Calculated properties

Si$_3$N$_4$ (trisilicon tetranitride) (space group P6$_3$/m, no. 176), beta-Si$_3$N$_4$ structure type, [2-1-10] compression test, cell otherwise relaxed by r2SCAN => distance between the Si-N neighbours that the load stretches most (at 10% compressive strain) 1.753 Å, distance between the Si-N neighbours that the load stretches most (at 12% compressive strain) 1.757 Å, distance between the Si-N neighbours that the load stretches most (at 14% compressive strain) 1.762 Å, distance between the Si-N neighbours that the load stretches most (at 14.2% compressive strain) 1.762 Å